{"compound": "Mo(Ta) Σ3 (111)/[1-10] symmetric tilt grain boundary, bcc Mo host with Ta at the boundary", "system": "area per solute atom of 0.69 nm²", "method": "r2SCAN", "remark": "not checked against measurements", "segregation energy to the free surface, referenced to a substitutional solute in bulk Mo, most favourable site on either fracture surface (negative favours segregation) [eV]": -0.06}